Simulation summary

monoclinic Tl3Cu3V2S8 (C2, No. 5)
functional: r²SCAN
mean net atomic charge of Tl from Bader analysis: 0.70 e
mean net atomic charge of Cu from Bader analysis: 0.52 e
mean net atomic charge of V from Bader analysis: 1.54 e
mean net atomic charge of S from Bader analysis: -0.84 e

K2Y2ZrSe6 (C2/m)
functional: r2SCAN+rVV10
mean net atomic charge of K from Bader analysis: 0.81 e
mean net atomic charge of Y from Bader analysis: 1.96 e
mean net atomic charge of Zr from Bader analysis: 2.10 e
mean net atomic charge of Se from Bader analysis: -1.27 e

orthorhombic Ba3SrSi2 (Pmc2_1, No. 26)
functional: r²SCAN
mean net atomic charge of Ba from Bader analysis: 1.07 e
mean net atomic charge of Sr from Bader analysis: 1.29 e
mean net atomic charge of Si from Bader analysis: -2.25 e

hexagonal CeNiP (P6_3/mmc, No. 194)
functional: r²SCAN
mean net atomic charge of Ce from Bader analysis: 1.54 e
mean net atomic charge of Ni from Bader analysis: -0.38 e
mean net atomic charge of P from Bader analysis: -1.17 e

layered double perovskite Cs4CdSb2Cl12
functional: r2SCAN+rVV10
mean net atomic charge of Cs from Bader analysis: 0.89 e
mean net atomic charge of Cd from Bader analysis: 1.21 e
mean net atomic charge of Sb from Bader analysis: 1.69 e
mean net atomic charge of Cl from Bader analysis: -0.68 e

hexagonal YbCo6Ge6 (P6/mmm, No. 191)
functional: r²SCAN
mean net atomic charge of Yb from Bader analysis: 1.35 e
mean net atomic charge of Co from Bader analysis: -0.10 e
mean net atomic charge of Ge from Bader analysis: -0.13 e

orthorhombic Mg3GaAs3 (Pnma, No. 62)
functional: r²SCAN
mean net atomic charge of Mg from Bader analysis: 1.64 e
mean net atomic charge of Ga from Bader analysis: 0.61 e
mean net atomic charge of As from Bader analysis: -1.84 e

spinel calcium ferrite
functional: r2SCAN+U
mean net atomic charge of Ca from Bader analysis: 1.56 e
mean net atomic charge of Fe from Bader analysis: 1.91 e
mean net atomic charge of O from Bader analysis: -1.35 e

Mg5Sn2 (Cmcm)
functional: r²SCAN
mean net atomic charge of Mg from Bader analysis: 1.18 e
mean net atomic charge of Sn from Bader analysis: -2.96 e

Tl6VBr8 (Fm-3m)
functional: r2SCAN+U+rVV10
mean net atomic charge of Tl from Bader analysis: 0.68 e
mean net atomic charge of V from Bader analysis: 1.37 e
mean net atomic charge of Br from Bader analysis: -0.68 e

rhombohedral CeYP2 (R-3m, No. 166)
functional: r²SCAN
mean net atomic charge of Ce from Bader analysis: 1.68 e
mean net atomic charge of Y from Bader analysis: 1.86 e
mean net atomic charge of P from Bader analysis: -1.77 e

Zr2Cr3Mn (C2/m)
functional: r²SCAN
mean net atomic charge of Zr from Bader analysis: 1.14 e
mean net atomic charge of Cr from Bader analysis: -0.50 e
mean net atomic charge of Mn from Bader analysis: -0.80 e

rhombohedral LiSr2InBr6 (R3, No. 146)
functional: r2SCAN+rVV10
mean net atomic charge of Li from Bader analysis: 0.92 e
mean net atomic charge of Sr from Bader analysis: 1.60 e
mean net atomic charge of In from Bader analysis: 0.71 e
mean net atomic charge of Br from Bader analysis: -0.80 e

tetragonal La2FeCoSi2 (P-4m2, No. 115)
functional: r²SCAN
mean net atomic charge of La from Bader analysis: 1.19 e
mean net atomic charge of Fe from Bader analysis: -0.37 e
mean net atomic charge of Co from Bader analysis: -0.53 e
mean net atomic charge of Si from Bader analysis: -0.74 e

tetragonal V2RhPtH (P4/mmm, No. 123)
functional: r²SCAN
mean net atomic charge of V from Bader analysis: 1.14 e
mean net atomic charge of Rh from Bader analysis: -0.51 e
mean net atomic charge of Pt from Bader analysis: -1.34 e
mean net atomic charge of H from Bader analysis: -0.44 e

YMg2Zn4 (Immm)
functional: r²SCAN
mean net atomic charge of Y from Bader analysis: 1.60 e
mean net atomic charge of Mg from Bader analysis: 1.46 e
mean net atomic charge of Zn from Bader analysis: -1.13 e